DFT-PBE predicts that strontium aluminum niobate (P4/mmm) (fixed Sr₂RuNbO₆ cell) has a calculated smallest direct gap of 2.379 eV.